Simulation summary

A neutral V(Pt) center in FePtNi₂ intermetallic in P4/mmm, #123 (32-atom cell) was studied in r2SCAN+rVV10, where its density of states within about 0.4 eV of the Fermi level equals 0.580 states/eV per atom, its spin polarisation near the Fermi level equals -53.54 %, its net spin moment of the cell equals 41.6 μB and its largest spin moment on one atom equals 3.381 μB.
A (110) film of Hf₂RhZn intermetallic (about 9 Å thick, with Au for the outermost Rh) was studied in HSEsol, where its calculated band gap equals 0.00 eV.